Compound, Symmetry, Theory, Overall single-axis fraction of the CBM spin texture (HSE06) [%], Difference between the minimum direct gap and the fundamental gap (HSE06+SOC) [eV], "ΔE_valley (VBM, HSE06) [meV]"
Ca2CdBiAs, Cmc2_1, HSE06 with spin-orbit coupling, 85, 0.01, 0.000
Hg2TeO3, Pma2, HSE06 with spin-orbit coupling, 97, 0.25, 0.000